Crystal & Symmetry & System & Method & Remark & Result \\
\hline
Hg2Zn5S6Te & R3m & F substituting for S (site 2 of 6), 1 in 18 & r²SCAN+D3(BJ)-ATM & doubtful: it includes the strain energy of another functional's geometry & ΔE$_{sub}$ -0.8 eV \\
USAs & P4/nmm & neutral As on the S site, 24-atom cell & PBEsol & - & electronic DOS in a window of about ±0.4 eV centered on the Fermi energy 1.627 states/eV per atom; spin polarization near E$_{F}$ 69.95 %; total magnetization of the cell 17.17 μ_B; maximum local spin moment 1.877 μ_B \\